According to PW6B95-D3(BJ)//ωB97X-D3(BJ), the exchange reaction GeCl₄(g) + BH₃(g) → GeHCl₃(g) + BH₂Cl(g) (remark: not checked against measurements) has an activation enthalpy at 298 K (from separated reactants, singlet path) of 31.8 kJ/mol.

At the r²SCAN-D4//ωB97X-D3(BJ) level, the exchange reaction TiBr₄(g) + SiH₂I₂(g) → TiBr₃I(g) + SiH₂BrI(g) (remark: not checked against measurements) shows an activation enthalpy at 298 K (from separated reactants, singlet path) of 101.1 kJ/mol.

At the ωB97M-V//ωB97X-D3(BJ) level, the gas-phase silylation WCl5 + SiH2Cl2 → W(SiHCl2)Cl4 + HCl (remark: not checked against measurements; strong spin-orbit coupling is left out) shows an activation enthalpy at 298 K (from separated reactants, doublet path) of 127.5 kJ/mol.

According to ωB97M-V//ωB97X-D3(BJ), RuO₄ + NH₃ → RuO₂(NH₂O)(OH) (addition, gas phase) (remark: not checked against measurements; part of the path wasn't followed, so the barrier may be higher) has an activation enthalpy at 298 K (from separated reactants, singlet path) of 76.9 kJ/mol.